LDA gives m-phase ZrO₂ (P21/c) containing aluminum at 6.25% and vanadium at 6.25% of all cations (no applied stress, one SQS realization with cell contents Zr₂₈Al₂V₂O₆₄) (remark: not checked against measurements) a shortest edge length of the pseudo-cubic unit cell of 5.049 Å, an intermediate pseudo-cubic cell parameter of 5.109 Å and a longest edge of the pseudocubic cell of 5.258 Å.

r²SCAN predicts that monoclinic (P21/c) ZrO2 with Ce on 6.25% of the cation sites (clamped to the polar phase's (111) plane at +3% biaxial strain, in its own lowest orientation, one quasi-random Zr30Ce2O64 cell) (remark: not checked against measurements) has a shortest edge length of the pseudo-cubic unit cell of 5.040 Å, an intermediate pseudo-cubic cell parameter of 5.203 Å and a longest edge of the pseudocubic cell of 5.393 Å.

r2SCAN+rVV10 predicts that Ti-doped m-Hf₀.₅Zr₀.₅O₂ (P21/c), 9.38 cat% Ti (no applied stress, one SQS realization with cell contents Zr₁₅Hf₁₄Ti₃O₆₄) (remark: not checked against measurements) has a shortest edge length of the pseudo-cubic unit cell of 5.082 Å, an intermediate pseudo-cubic cell parameter of 5.179 Å and a longest edge of the pseudocubic cell of 5.264 Å.

PBEsol predicts that Ge-substituted Hf₀.₅Zr₀.₅O₂ with the tetragonal P42/nmc structure and an Ge cation fraction of 6.25% (no applied stress, one SQS realization with cell contents Hf₁₅Zr₁₅Ge₂O₆₄) (remark: not checked against measurements) has a shortest edge length of the pseudo-cubic unit cell of 5.049 Å, an intermediate pseudo-cubic cell parameter of 5.049 Å and a longest edge of the pseudocubic cell of 5.183 Å.

r2SCAN+rVV10 gives titanium-doped HfO₂, antipolar orthorhombic phase (Pbca), dopant concentration 3.12% of cation sites (no applied stress, one SQS realization with cell contents Hf₃₁TiO₆₄) (remark: not checked against measurements) a shortest edge length of the pseudo-cubic unit cell of 4.982 Å, an intermediate pseudo-cubic cell parameter of 5.040 Å and a longest edge of the pseudocubic cell of 5.212 Å.

PBEsol gives Ga-doped, O-deficient tetragonal Hf₀.₅Zr₀.₅O₂ (P42/nmc) with Ga on 12.5% of cation sites and compensating vacancies on 3.12% of O sites (no applied stress, one SQS realization with cell contents Hf₁₄Zr₁₄Ga₄O₆₂) (remark: not checked against measurements; the tetragonal cell is distorted, and is tetragonal only on average) a shortest edge length of the pseudo-cubic unit cell of 5.041 Å, an intermediate pseudo-cubic cell parameter of 5.068 Å and a longest edge of the pseudocubic cell of 5.135 Å.

LDA predicts that orthorhombic HfO₂ (space group Pbca, antipolar) (polar-phase (111) in-plane lattice, ε_∥ = +2%, this phase in its lowest-energy epitaxial orientation) (remark: not checked against measurements) has a shortest edge length of the pseudo-cubic unit cell of 5.004 Å, an intermediate pseudo-cubic cell parameter of 5.037 Å and a longest edge of the pseudocubic cell of 5.220 Å.

r²SCAN gives antipolar o-HfO₂ (Pbca) with 6.25% of cation sites occupied by Sc and 6.25% by Ta (no applied stress, one SQS realization with cell contents Hf₂₈Sc₂Ta₂O₆₄) (remark: not checked against measurements) a shortest edge length of the pseudo-cubic unit cell of 4.994 Å, an intermediate pseudo-cubic cell parameter of 5.053 Å and a longest edge of the pseudocubic cell of 5.219 Å.

PBEsol gives silicon-doped ZrO₂, antipolar orthorhombic phase (Pbca), dopant concentration 6.25% of cation sites (in-plane cell vectors of the polar phase's (111) plane scaled by +1% biaxial strain, own orientation of lowest energy, one special quasi-random Zr₃₀Si₂O₆₄ cell) (remark: not checked against measurements) a shortest edge length of the pseudo-cubic unit cell of 5.051 Å, an intermediate pseudo-cubic cell parameter of 5.081 Å and a longest edge of the pseudocubic cell of 5.242 Å.

PBEsol gives antipolar orthorhombic (Pbca) ZrO₂ doped with 3.12 cat.% Zn, charge-compensated by oxygen vacancies on 1.56% of the O sites (no applied stress, one SQS realization with cell contents Zr₃₁ZnO₆₃) (remark: not checked against measurements) a shortest edge length of the pseudo-cubic unit cell of 5.019 Å, an intermediate pseudo-cubic cell parameter of 5.083 Å and a longest edge of the pseudocubic cell of 5.240 Å.

r2SCAN+rVV10 predicts that ZrO₂:Gd,F (P21/c monoclinic) with 6.25% cation-site Gd and 3.12% anion-site F (no applied stress, one SQS realization with cell contents Zr₃₀Gd₂O₆₂F₂) (remark: not checked against measurements) has a shortest edge length of the pseudo-cubic unit cell of 5.160 Å, an intermediate pseudo-cubic cell parameter of 5.244 Å and a longest edge of the pseudocubic cell of 5.321 Å.

PBEsol predicts that monoclinic (P21/c) ZrO2 with La on 12.5% of the cation sites and Nb on 12.5% of the cation sites (stress-free, one quasi-random Zr24La4Nb4O64 cell) (remark: not checked against measurements) has a shortest edge length of the pseudo-cubic unit cell of 5.176 Å, an intermediate pseudo-cubic cell parameter of 5.276 Å and a longest edge of the pseudocubic cell of 5.326 Å.

r²SCAN gives m-phase Hf₀.₅Zr₀.₅O₂ (P21/c) containing aluminum at 6.25% and tantalum at 6.25% of all cations (in-plane cell vectors of the polar phase's (001) plane scaled by -2% biaxial strain, own orientation of lowest energy, one special quasi-random Hf₁₄Zr₁₄Al₂Ta₂O₆₄ cell) (remark: not checked against measurements) a shortest edge length of the pseudo-cubic unit cell of 4.910 Å, an intermediate pseudo-cubic cell parameter of 5.168 Å and a longest edge of the pseudocubic cell of 5.351 Å.

r2SCAN+rVV10 predicts that antipolar orthorhombic (Pbca) ZrO₂ doped with 6.25 cat.% Sc, charge-compensated by oxygen vacancies on 1.56% of the O sites (no applied stress, one SQS realization with cell contents Zr₃₀Sc₂O₆₃) (remark: not checked against measurements) has a shortest edge length of the pseudo-cubic unit cell of 5.033 Å, an intermediate pseudo-cubic cell parameter of 5.095 Å and a longest edge of the pseudocubic cell of 5.251 Å.

r2SCAN+rVV10 gives Ba-doped, O-deficient tetragonal ZrO₂ (P42/nmc) with Ba on 3.12% of cation sites and compensating vacancies on 1.56% of O sites (in-plane cell vectors of the polar phase's (001) plane scaled by -1% biaxial strain, own orientation of lowest energy, one special quasi-random Zr₃₁BaO₆₃ cell) (remark: not checked against measurements) a shortest edge length of the pseudo-cubic unit cell of 5.012 Å, an intermediate pseudo-cubic cell parameter of 5.133 Å and a longest edge of the pseudocubic cell of 5.238 Å.

HSE06 predicts that Ge-doped monoclinic Hf₀.₅Zr₀.₅O₂ (P21/c) with 6.25% of cation sites doped and uncompensated O vacancies on 1.56% of O sites (no applied stress, one SQS realization with cell contents Hf₁₅Zr₁₅Ge₂O₆₃) (remark: not checked against measurements) has a shortest edge length of the pseudo-cubic unit cell of 5.126 Å, an intermediate pseudo-cubic cell parameter of 5.174 Å and a longest edge of the pseudocubic cell of 5.324 Å.

r²SCAN predicts that non-polar orthorhombic (Pbcn) Hf0.5Zr0.5O2 with Ce on 6.25% of the cation sites (clamped to the polar phase's (001) plane at -1% biaxial strain, in its own lowest orientation, one quasi-random Hf15Zr15Ce2O64 cell) (remark: not checked against measurements) has a shortest edge length of the pseudo-cubic unit cell of 5.028 Å, an intermediate pseudo-cubic cell parameter of 5.233 Å and a longest edge of the pseudocubic cell of 5.695 Å.

PBEsol predicts that antipolar orthorhombic (Pbca) HfO2 with Lu on 6.25% of the cation sites and compensating vacancies on 1.56% of the O sites (stress-free, one quasi-random Hf30Lu2O63 cell) (remark: not checked against measurements) has a shortest edge length of the pseudo-cubic unit cell of 5.003 Å, an intermediate pseudo-cubic cell parameter of 5.070 Å and a longest edge of the pseudocubic cell of 5.226 Å.

r²SCAN predicts that polar orthorhombic (Pca21) HfO₂ with Ba on 3.12% of the cation sites and compensating vacancies on 1.56% of the O sites (in-plane cell vectors of the polar phase's (001) plane scaled by 0% biaxial strain, own orientation of lowest energy, one special quasi-random Hf₃₁BaO₆₃ cell) (remark: not checked against measurements) has a shortest edge length of the pseudo-cubic unit cell of 5.033 Å, an intermediate pseudo-cubic cell parameter of 5.087 Å and a longest edge of the pseudocubic cell of 5.269 Å.

r2SCAN+rVV10 gives polar orthorhombic (Pca21) Hf₀.₅Zr₀.₅O₂ with Al on 6.25% of the cation sites and compensating vacancies on 1.56% of the O sites (in-plane cell vectors of the polar phase's (001) plane scaled by -2% biaxial strain, own orientation of lowest energy, one special quasi-random Hf₁₅Zr₁₅Al₂O₆₃ cell) (remark: not checked against measurements) a shortest edge length of the pseudo-cubic unit cell of 4.919 Å, an intermediate pseudo-cubic cell parameter of 5.135 Å and a longest edge of the pseudocubic cell of 5.258 Å.

r2SCAN+rVV10 predicts that HfO₂:Y,F (P21/c monoclinic) with 3.12% cation-site Y and 1.56% anion-site F (no applied stress, one SQS realization with cell contents Hf₃₁YO₆₃F) (remark: not checked against measurements) has a shortest edge length of the pseudo-cubic unit cell of 5.104 Å, an intermediate pseudo-cubic cell parameter of 5.189 Å and a longest edge of the pseudocubic cell of 5.273 Å.

r2SCAN+rVV10 gives ZrO₂ in the tetragonal P42/nmc phase with 6.25% lutetium and 6.25% niobium substitution on the cation sublattice (no applied stress, one SQS realization with cell contents Zr₂₈Lu₂Nb₂O₆₄) (remark: not checked against measurements) a shortest edge length of the pseudo-cubic unit cell of 5.082 Å, an intermediate pseudo-cubic cell parameter of 5.094 Å and a longest edge of the pseudocubic cell of 5.199 Å.

r²SCAN predicts that monoclinic (P21/c) ZrO2 with Ge on 3.12% of the cation sites and Ti on 3.12% of the cation sites (stress-free, one quasi-random Zr30GeTiO64 cell) (remark: not checked against measurements) has a shortest edge length of the pseudo-cubic unit cell of 5.140 Å, an intermediate pseudo-cubic cell parameter of 5.180 Å and a longest edge of the pseudocubic cell of 5.349 Å.

r2SCAN+rVV10 predicts that Al-doped, O-deficient tetragonal HfO₂ (P42/nmc) with Al on 18.8% of cation sites and compensating vacancies on 4.69% of O sites (no applied stress, one SQS realization with cell contents Hf₂₆Al₆O₆₁) (remark: not checked against measurements; the tetragonal cell is distorted, and is tetragonal only on average) has a shortest edge length of the pseudo-cubic unit cell of 4.980 Å, an intermediate pseudo-cubic cell parameter of 5.036 Å and a longest edge of the pseudocubic cell of 5.137 Å.